| formula | symmetry | theory | V/N [A^3/atom] |
|---|---|---|---|
| Pd6Pt2Ag | Immm | EAM (force field) | 14.8 |